Calculated properties

the aqueous conversion of [VO(C2O4)(H2O)3] (distorted octahedral, doublet, ligand bound by 2 carboxyl O) to [VO(C2O4)(H2O)2] (square pyramidal, doublet, ligand bound by 2 carboxyl O), balanced by liquid water; ligand, in any protonation state: oxalate; LC-ωPBE-D3(BJ)/SMD//B3LYP-D4 with no outer waters (remark: not checked against measurements); standard Gibbs energy change at 25 °C -2.1 kJ/mol
the aqueous conversion of [Ti(C2H3O2)2(OH)3]⁻ (distorted octahedral, singlet, ligand bound by 3 carboxyl O) to [TiO(C2H3O2)2(OH)(H2O)2]⁻ (octahedral, singlet, ligand bound by 2 carboxyl O), balanced by liquid water; ligand, in any protonation state: acetate; LC-ωPBE-D3(BJ)/SMD//B3LYP-D4 with no outer waters (remark: not checked against measurements); standard Gibbs energy change at 25 °C 13.2 kJ/mol
the aqueous conversion of [Ba(C6H6O7)(H2O)8] (bicapped square antiprismatic, singlet, ligand bound by 1 alcohol OH and 1 carboxyl O, protonated at carboxyl O and coordinated alcohol O) to [Ba(C6H6O7)(H2O)7] (capped square antiprismatic, singlet, ligand bound by 2 carboxyl O, protonated at alcohol O and carboxyl O), balanced by liquid water; ligand, in any protonation state: citrate; ωB97M-V/SMD//B3LYP-D4 with 12 explicit outer waters and a learned potential's vibrations (remark: not checked against measurements; unsure by about 10 kJ/mol); standard Gibbs energy change at 25 °C 13.0 kJ/mol
aqueous conversion of [Mn(C2H8N2)2(H2O)2]²⁺ (octahedral, sextet, ligand bound by 4 amine N) to [Mn(C2H8N2)2(H2O)]²⁺ (trigonal bipyramidal, sextet, ligand bound by 4 amine N), balanced by liquid water; ligand, in any protonation state: ethylenediamine; LC-ωPBE-D3(BJ)/SMD//B3LYP-D4 with no outer waters (remark: not checked against measurements); standard Gibbs energy change at 25 °C 4.6 kJ/mol
aqueous conversion of [ReO3(C3H3O4)(H2O)2] (distorted octahedral, singlet, ligand bound by 1 carboxyl O, protonated at carboxyl O) to [ReO3(C3H3O4)(H2O)] (octahedral, singlet, ligand bound by 2 carboxyl O, protonated at carboxyl O), balanced by liquid water; ligand, in any protonation state: malonate; LC-ωPBE-D3(BJ)/SMD//B3LYP-D4 with no outer waters (remark: not checked against measurements); standard Gibbs energy change at 25 °C -5.2 kJ/mol
aqueous conversion of [Bi(C2H7O7P2)(H2O)7]²⁺ (dodecahedral, singlet, ligand bound by 1 phosphoryl O, protonated at alcohol O and phosphoryl O ×3) to [Bi(C2H7O7P2)(H2O)5]²⁺ (capped trigonal prismatic, singlet, ligand bound by 2 phosphoryl O, protonated at alcohol O and phosphoryl O ×3), balanced by liquid water; ligand, in any protonation state: 1-hydroxyethane-1,1-diphosphonate; r²SCAN-D4/SMD//B3LYP-D4 with no outer waters (remark: not checked against measurements); standard Gibbs energy change at 25 °C 3.7 kJ/mol
aqueous conversion of [Ta(C5H9NO2)(OH)5] (octahedral, singlet, ligand bound by 1 carboxyl O, protonated at amine N) to [Ta(C5H8NO2)(OH)4] (octahedral, singlet, ligand bound by 1 amine N and 1 carboxyl O), balanced by liquid water; ligand, in any protonation state: L-prolinate; r²SCAN-D4/SMD//B3LYP-D4 with no outer waters (remark: not checked against measurements); standard Gibbs energy change at 25 °C -10.0 kJ/mol
aqueous conversion of [Bi(H3SiO4)2(H2O)3]⁺ (roughly square pyramidal, singlet, ligand bound by 2 O, protonated at O ×6) to [Bi(H3SiO4)2(H2O)2]⁺ (seesaw, singlet, ligand bound by 2 O, protonated at O ×6), balanced by liquid water; ligand, in any protonation state: silicate; r²SCAN-D4/SMD//B3LYP-D4 with no outer waters (remark: not checked against measurements); standard Gibbs energy change at 25 °C 17.1 kJ/mol